Calculated properties

formula, space group, system, theory, calculated band gap Eg [eV]
Ga4BAs5, I-4m2, [100] axis strained uniaxially by +1%, revPBE0, 1.79